DFT results

Cu(P(CH3)3)Cp adsorbed on Cu(111)
functional: detailed balance with unit sticking on optB88-vdW//rev-vdW-DF2
remark: the same calculation in rev-vdW-DF2 missed its lab check on binding energies
common logarithm of the desorption rate coefficient k_des in s⁻¹ at 200 °C: 3.1
common logarithm of the desorption rate coefficient k_des in s⁻¹ at 300 °C: 5.6
common logarithm of the desorption rate coefficient k_des in s⁻¹ at 400 °C: 7.3

a-SiN:H with 20 at.% H (Si44N62H26 model), reaction Si-H + NH3 → Si-NH2 + H2 of one molecule with one Si-H bond, at one 1.49 Å bond picked for a low product, with the attacked Si bonded to 1 H and 3 N, and the leaving H to 1 Si, before the molecule comes
functional: r2SCAN+rVV10
remark: the glass is a bond-switching model
partial charge of the attacked silicon from Bader analysis: 2.99 e
Bader charge on the leaving H atom: -0.68 e

amorphous In-Ga-Zn oxide (In:Ga:Zn = 1:2:1), In atom (neighbours O at 2.06, 2.11, 2.21, 2.22, 2.26 and 2.42 Å; nearest metal Ga at 3.09 Å; 4.48 Å from the defect) at an O vacancy (charge +1; the missing O was bonded to 1 In and 2 Ga; nearest metals Ga at 1.7 Å, In at 1.8 Å, Ga at 2.8 Å, Zn at 3.3 Å and Ga at 3.4 Å)
functional: r2SCAN
remark: a learned potential made the glass; this form is never the stable one in HSE06
local s spin magnetization inside the PAW sphere: 0.001 electrons
p contribution to the atom's net spin in its projector augmented-wave (PAW) sphere: 0.000 electrons
local d spin magnetization in the PAW sphere: 0.000 electrons

amorphous InGaZnO4 (a-InGaZnO4), O atom (neighbours Zn at 2.10 Å (which has 4 O), In at 2.11 Å (4 O), In at 2.28 Å (5 O), In at 2.42 Å (5 O); 2.45 Å from the defect) at an O vacancy (charge 0; the missing O was bonded to 3 In; nearest metals In at 1.7 Å, In at 1.8 Å, In at 2.1 Å, Zn at 3.1 Å and In at 3.2 Å)
functional: r2SCAN with half a core hole
remark: such values missed their lab check; a learned potential made the glass
defect-induced shift of the same atom's O K-edge onset: -0.55 eV
O K-edge XAS centroid shift vs. the same atom in the defect-free structure: -0.63 eV

reaction Rh(CH2CHCH2)3(g) + 3/4 CH3OH(g) → Rh(s) + 3 CH3CHCH2(g) + 3/4 CO(g)
functional: rev-vdW-DF2
remark: this method missed its lab check, putting depositions too far uphill
electronic energy change of the reaction, ΔE: -0.76 eV
Δ_rG at 200 °C, p_i = 1 bar for every gas: -2.62 eV
Δ_rG at 300 °C, p_i = 1 bar for every gas: -2.99 eV
Δ_rG at 400 °C, p_i = 1 bar for every gas: -3.34 eV

CH3Cl on Si-terminated HfSi(210) (b < c < a setting)
functional: rev-vdW-DF2
remark: this method missed its lab check on binding energies
ΔG of adsorption at 200 °C and a pressure of 10 Pa, harmonic adsorbate model: 0.32 eV
ΔG of adsorption at 300 °C and a pressure of 10 Pa, harmonic adsorbate model: 0.54 eV
ΔG of adsorption at 400 °C and a pressure of 10 Pa, harmonic adsorbate model: 0.75 eV

gaseous SiHCl2Br, name: bromodichlorosilane
functional: ωB97X-D3(BJ)
Hirshfeld charge of the silicon atom: 0.32 e
Hirshfeld charge of the hydrogen atom: -0.05 e
partial charge per Cl atom (Hirshfeld): -0.10 e
Hirshfeld charge of the bromine atom: -0.08 e

NbB2 (space group P6/mmm), Co migration by the interstitial mechanism
functional: r2SCAN
m_Co, lowest-energy state: 0.0 Bohr magnetons
defect relaxation volume in the ground state: 16.1 Å3
d_min(Co-B) in the lowest-energy configuration: 1.91 Å

one platinum atom incorporated on the silicon sublattice of NiSi at 2.5 Å below the Ni/Si-terminated (111) face, c > a > b cell setting
functional: RPBE on rescaled rev-vdW-DF2 geometries
remark: the same calculation in rev-vdW-DF2 missed its lab check on pure metals
reaction energy ΔE for host + Pt(s) → Pt-substituted host + Si(s): 0.86 eV
solute segregation energy (zero at the corresponding site 4.9 Å deep, negative where this site is more stable): -0.38 eV

(-111)-oriented monoclinic HfO2 after surface hydroxylation (2.3 × 10¹⁴ terminal and 2.3 × 10¹⁴ bridging OH groups/cm²), C atom (bonded to 3 H and Si; one of 3 alike) of intact adsorbed SiMe3(OMe), θ = 0.76 nm⁻²
functional: HSE06 ΔSCF on r2SCAN+rVV10 geometries
remark: not checked against measurements; at best metastable, as a reacted form is lower
core-level C 1s binding-energy shift (relative to C bonded to 3 H and Si in gaseous SiMe3(OMe)): 0.05 eV

beta-silicon nitride (space group No. 176), Al dopant on a Si site adjacent to the H interstitial (Al_{Si}–H_{i}), charge 0, C1 symmetry, atom: the defect's H, with 1 N as neighbours
functional: r2SCAN
ω_E (stiffest axis, all other atoms clamped): 2612 cm-1
middle principal Einstein frequency of the atom with the rest of the lattice held fixed: 1349 cm-1
single-atom vibrational frequency in the softest direction with all other atoms frozen: 1203 cm-1

monoclinic zirconium dioxide (space group No. 14), H interstitial (H_{i}), spin magnetic moments of 1 and 0 μB in charge states 0 and -1, respectively, metastable in charge state -1
functional: HSE06
remark: one charge is never the lowest (negative U); a lower electronic state was found; such barriers missed their lab check, and real ones can be far lower
classical barrier for electron capture at charge state 0 (configuration-coordinate diagram): 0.11 eV
Marcus barrier for conduction-band electron capture by the 0 charge state: 0.12 eV